r2SCAN predicts that LaPrAl2O6 [I-42m] has a density of 6.60 g/cm³ and an energy above competing phases of 1 meV/atom. r2SCAN+U predicts that K9Co7O16 [P2] has a largest atomic moment of 2.89 μB, a magnetisation of 0.14 T and a lead of parallel spins over the best other order of -215.1 meV per magnetic atom. r2SCAN gives the (101) face of WMoB [P4/mbm] a work function of 4.19 eV. r2SCAN predicts that the (11-22) face of Zr3TaOs3Si2 [P-62m] has a surface energy of 2.62 J/m². r2SCAN gives ScCr6IrTe12 [P-31m] a density of 6.73 g/cm³, an energy above competing phases of 49 meV/atom, a cohesive energy of 3.48 eV/atom and a states at Fermi level of 0.36 per eV per atom. r2SCAN gives Ba9B60O20 [P21] a formation energy of -1.30 eV per atom. r2SCAN+U predicts that Ni3Fe6TeO15 [R3] has a magnetic moment of 0.08 μB per atom. HSE06 gives ordered Cs0.75Na0.25Au [I-43m] a calculated band gap of 1.92 eV. r2SCAN+rVV10 predicts that CoNbTe2 [P2_1/c] has a magnetic moment of 0.00 μB per atom. r2SCAN+rVV10 gives Ti2V3P5 [C222_1] a magnetic moment of 0.00 μB per atom. r2SCAN+U predicts that Ni2ScO3 [P2_1/m] has a density of 5.13 g/cm³ and an energy above competing phases of 222 meV/atom. rev-vdW-DF2 predicts that SnSiSe3 [Cc] has a density of 4.38 g/cm³ and an energy above competing phases of 44 meV/atom.